{"formula": "CsW3S7", "sg": "C2", "case": "neutral W vacancy, W-rich", "xc": "r2SCAN+rVV10", "E_f [eV]": 3.44}
{"formula": "hexagonal Ac5Si4", "sg": "P6/mmm", "xc": "r²SCAN", "calculated band-gap energy [eV]": 0.00}
{"formula": "TaMo7Ge16", "sg": "I4/mmm", "case": "interstitial H", "xc": "r²SCAN", "binding energy for single-H insertion [eV]": -0.88, "partial atomic volume of a single added H atom [Å^3]": 3.5, "H-induced change in net cell magnetic moment (one atom added) [μ_B]": 0.00}
{"formula": "(0001)-oriented rhombohedral BaB2O4 surface", "sg": "R-3", "xc": "r2SCAN+rVV10", "surface energy [J/m²]": 0.59}
{"formula": "tetragonal NbSiO4", "sg": "I41/amd", "xc": "HSE06", "calculated band-gap energy [eV]": 2.25}
{"formula": "cubic Nb16Co16GaGe15", "sg": "I-43m", "xc": "r²SCAN", "volumetric mass density [g/cm³]": 8.17, "energy relative to competing phases [meV per atom]": 15, "cohesive energy [eV/atom]": 5.46, "DOS(E_F) [per eV per atom]": 0.30}
{"formula": "(1 0 0)-oriented tetragonal Ti2SnO6 surface", "sg": "P42/mnm", "xc": "r²SCAN", "surface energy [J/m²]": 1.03}
{"formula": "Sm3Pd3Ga8", "sg": "Immm", "xc": "r²SCAN", "volumetric mass density [g/cm³]": 8.52, "energy relative to competing phases [meV per atom]": 21, "DOS(E_F) [per eV per atom]": 0.40}
{"formula": "SrHfN2", "sg": "P4/nmm", "xc": "r²SCAN", "ΔE_f [eV/atom]": -1.63}
{"formula": "monoclinic HgGaO2", "sg": "C2/m", "xc": "r2SCANh", "calculated band-gap energy [eV]": 0.48}
{"formula": "BeGa2Se4", "sg": "I-4", "xc": "r2SCAN+rVV10", "volumetric mass density [g/cm³]": 5.00, "energy relative to competing phases [meV per atom]": -10, "cohesive energy [eV/atom]": 3.74}
{"formula": "rhombohedral Hf(CN2)2", "sg": "R-3", "xc": "r²SCAN", "incompressibility [GPa]": 40}